- Sr in place of Zr at the 180° domain wall on (010) in polar orthorhombic (Pca21) ZrO2, with the tetragonal pattern kept and the polar layers in register, charge -2, defect at (0, 0, 0) of the non-polar parent's cell, one defect per 54 Å² of wall, wall moving with oxygen staying in its cation tetrahedron: HSE06 on r2SCAN+rVV10 geometries (remark: not checked against measurements) barrier for the same area of wall without the defect 0.041 eV
- La substituting for Hf at the 180° domain wall on (010) in ferroelectric orthorhombic (Pca2_1) Hf0.5Zr0.5O2, opposite sign of tetragonal distortion in the two domains, no polar-layer offset, local Pbca structure, cations layered along [001], defect of charge -1 at fractional coordinates (0, 0, 0) of the paraelectric parent, wall area 53 Å² per defect, oxygen crosses the cation plane as the wall moves: LDA on r2SCAN+rVV10 geometries (remark: not checked against measurements) barrier for the same area of wall without the defect 0.766 eV
- Y substituting for Hf at the 180° domain wall on (010) in ferroelectric orthorhombic (Pca2_1) HfO2, with the tetragonal pattern reversed and the polar layers in register, which is locally Pbca, at +1% biaxial strain across the polar axis, charge -1, defect at (0, 0, 0) of the non-polar parent's cell, one defect per 53 Å² of wall, wall moving with oxygen crossing the cation plane: r2SCAN on r2SCAN+rVV10 geometries (remark: not checked against measurements) barrier for the same area of wall without the defect 0.898 eV
- interstitial proton attached to O at the 180° domain wall lying in the (010) plane of the polar o-phase (Pca2₁) of ZrO2, Pbca-like wall, tetragonal mode reversed, polar layers in registry, charge state +1, defect at (0.25, 0.25, 0.25) in the nonpolar parent cell, 4-fold coordinated O site, one defect per 54 Å² of wall, wall motion with O passing through the cation plane: LDA on r2SCAN+rVV10 geometries (remark: not checked against measurements) barrier for the same area of wall without the defect 0.690 eV